Simulation summary

Formula  System  Method  (001) out-of-plane strain [%]
chalcopyrite GeSb2Zn  +1.5% biaxial strain in the (001) plane  r²SCAN  -1.381